Simulation summary

Crystal, Space group, Functional, Result, lab value
LiClO2, P42/ncm, r²SCAN+rVV10 shifted to the HSE06 gap, refractive index at 589 nm (across c) 1.71; refractive index at 589 nm (along c) 1.63, -
scheelite-type PWO, -, r²SCAN shifted to the HSE06 gap, refractive index at 589 nm (across c) 2.25; refractive index at 589 nm (along c) 2.18, "refractive index = 2.269 (stolzite, single crystal, at 589 nm, in the basal plane, 298 K), refractive index = 2.182 (stolzite, single crystal, at 589 nm, along c, 298 K)"
BiTeBr, P3m1, r²SCAN shifted to the HSE06 gap+SOC, refractive index at 589 nm (across c) 3.76; refractive index at 589 nm (along c) 3.58, -
MoSmO4, "C2/c, No. 15", r²SCAN+U shifted to the HSE06 gap, refractive index at 589 nm (nearly perpendicular to the bc plane) 2.30; refractive index at 589 nm (at 9° from b) 2.32; refractive index at 589 nm (along c) 2.45, -
Sr3Br5Cl, "P2/m, No. 10", r²SCAN+rVV10 shifted to the HSE06 gap, refractive index at 589 nm (at 34° from a) 1.71; refractive index at 589 nm (at 33° from c) 1.72; refractive index at 589 nm (along b) 1.74, -
FrEuW2O8, C2/c, r²SCAN+U shifted to the HSE06 gap, refractive index at 589 nm (at 23° from c) 2.09; refractive index at 589 nm (at 17° from a) 2.18; refractive index at 589 nm (along b) 2.19, -
C10H11NO2, "P-1, No. 2", r²SCAN+rVV10 shifted to the HSE06 gap, refractive index at 589 nm (at 25° from b) 1.56; refractive index at 589 nm (at 33° from a) 1.95; refractive index at 589 nm (nearly perpendicular to the ab plane) 2.04, -
CmCoH6, "R-3m, No. 166", r²SCAN shifted to the HSE06 gap, refractive index at 589 nm (across c) 2.80; refractive index at 589 nm (along c) 2.92, -
RbK2TlI4, P2/m, r²SCAN+rVV10 shifted to the HSE06 gap, refractive index at 589 nm (nearly perpendicular to the bc plane) 1.92; refractive index at 589 nm (along b) 1.93; refractive index at 589 nm (at 7° from c) 1.93, -
C2H12N2O16S3U2, "P1, No. 1", r²SCAN+rVV10 shifted to the HSE06 gap, refractive index at 589 nm (at 20° from b) 1.69; refractive index at 589 nm (at 20° from c) 1.69; refractive index at 589 nm (nearly perpendicular to the bc plane) 1.73, -
CrK5Cl8, "Cmmm, No. 65", r²SCAN+U+rVV10 shifted to the HSE06 gap, refractive index at 589 nm (along a) 1.58; refractive index at 589 nm (along b) 1.58; refractive index at 589 nm (along c) 1.59, -
C18H14N2O4S, "P-1, No. 2", r²SCAN+rVV10 shifted to the HSE06 gap, refractive index at 589 nm (at 40° from b) 1.55; refractive index at 589 nm (at 19° from a) 1.95; refractive index at 589 nm (at 26° from c) 2.13, -
SnBa2SbP, "P21/m, No. 11", r²SCAN+rVV10 shifted to the HSE06 gap, refractive index at 589 nm (at 14° from c) 3.52; refractive index at 589 nm (along b) 3.89; refractive index at 589 nm (at 32° from a) 4.15, -
Cu2Fe3VP6O24, "P1, No. 1", r²SCAN+U shifted to the HSE06 gap, refractive index at 589 nm (at 51° from c) 1.98; refractive index at 589 nm (at 49° from a) 2.09; refractive index at 589 nm (at 31° from b) 2.16, -
PbRaBr4, "P4/mmm, No. 123", r²SCAN shifted to the HSE06 gap+SOC, refractive index at 589 nm (across c) 2.15; refractive index at 589 nm (along c) 2.12, -
AlAuS2, "C2/c, No. 15", r²SCAN shifted to the HSE06 gap, refractive index at 589 nm (along b) 2.68; refractive index at 589 nm (nearly perpendicular to the bc plane) 3.10; refractive index at 589 nm (at 8° from c) 3.34, -